compound & symmetry & system & functional & remark & result \\
\hline
Pb6S5Te & C2/m & (010) surface, 12.8 Å film & r2SCAN & - & electron affinity 3.20 eV \\
TiSn2Te2Se4 & #12 & - & r²SCAN+rVV10 & - & density of states within about 0.4 eV of the Fermi level 0.525 states/eV per atom \\
ordered Cd0.5Hg0.25Zn0.25Te & #111 & Sb substitutional on Hg, 1 in 4 & r2SCAN & - & lattice constant a 6.567 Å; lattice constant c 6.310 Å; mean distance from the doped site to its 4 nearest neighbours 3.017 Å; change in volume per atom 1.492 % \\
In2Ni6N & #225 & - & LAK & doubtful: it includes the strain energy of another functional's geometry & formation energy -0.01 eV/atom \\
Hf4C2SbAs(11-20) surface & #187 & 6.7 Å film & HSE06 & - & work function 3.80 eV \\
Cd2MgO3(100) surface & #36 & 5.3 Å film & sX-LDA & - & ionization potential 6.38 eV \\
Ni2CoMo(100) surface & #139 & 7.0 Å film & LDA & - & calculated band gap 0.00 eV \\
In3Pt2 & #164 & Tl substitutional on In (11-fold site), 1 in 18 & MS-PBEl & doubtful: it includes the strain energy of another functional's geometry & substitution energy 0.95 eV \\
MnCa3N4 & #31 & - & r²SCAN+rVV10 & - & density of states within about 0.4 eV of the Fermi level 0.270 states/eV per atom; spin polarisation near the Fermi level 99.78 %; largest spin moment on one atom 0.915 μB \\
V15Ru & Pm-3m & - & OFR2 & - & density of states within about 0.4 eV of the Fermi level 1.483 states/eV per atom \\
RhMoZr2(110) surface & #225 & 9.2 Å film & r2SCAN & - & mean distance to the nearest neighbour 2.765 Å; distance between the film's outermost nuclei 6.914 Å; shortest distance between two atoms 2.719 Å \\
RhMnTe & #216 & - & WC & - & density of states within about 0.2 eV of the Fermi level 0.411 states/eV per atom; mean Fermi velocity 5.051 10⁵ m/s; spin polarisation near the Fermi level 90.48 %; largest spin moment on one atom 3.800 μB \\
PbZn2Hf3 & #123 & - & MACE-MPA-0 (machine-learned potential) & doubtful: it relaxed to a cell whose proportions differ from the given one's by over 8% & shear modulus (Hill average) 28.57 GPa; Young's modulus (Hill average) 78.31 GPa; elastic constant C11 121.8 GPa; elastic constant C12 83.72 GPa; elastic constant C13 91.96 GPa; elastic constant C33 132.5 GPa \\
Al5Ir2NiCo2 & #8 & - & MACE-MPA-0 (machine-learned potential) & - & bulk modulus 203 GPa \\
Ba2IrO4 & I4/mmm & (100) surface, 6.0 Å film & SCAN+rVV10 & doubtful: it includes the strain energy of another functional's geometry & surface energy 1.25 J/m2 \\
RhWV2(110) surface & #123 & 6.4 Å film & r2SCAN & - & mean distance to the nearest neighbour 2.559 Å; distance between the film's outermost nuclei 4.251 Å; shortest distance between two atoms 2.515 Å \\